Calculated properties

Task: estimate the OFR2 result for Ba₃In₂Ge₄ [C2/m, No. 12].
Answer: N(E) within ~0.2 eV of E_F 0.116 states/eV per atom

Task: estimate the DFT (LDA) result for the (110) Pt₅Al surface [P4/mmm, No. 123] (film 7.9 angstroms in thickness) (remark: doubtful: it includes the strain energy of another functional's geometry).
Answer: surface energy 2.20 J m⁻²

Task: estimate the DFT-PBEsol result for a Cl_Se center in CdInAlSe₄ [I4̄, No. 82] (1/20 substitution).
Answer: ΔE_sub 0.23 eV

Task: estimate the DFT-PBEsol result for the (101̄0) MgFe₂ surface [P6₃/mmc, No. 194] (film 12.4 angstroms in thickness).
Answer: N(E) within ~0.2 eV of E_F 0.974 states/eV per atom, spin polarisation near the Fermi level -16.80 % and largest atomic spin magnetic moment 2.427 μ_B